At the DFT-r2SCAN level, Mn migration in bulk fcc Cu (remark: this method missed its lab check) shows an activation energy for diffusion (including any defect formation energy) of 1.89 eV.